Simulation summary

formula; space group; functional; net moment [μB per atom]
hexagonal CrN2; P63/mmc, No. 194; DFT (r2SCAN); 0.0
rhombohedral CaBi2Te4; R-3m, No. 166; hybrid DFT (HSE06); 0.0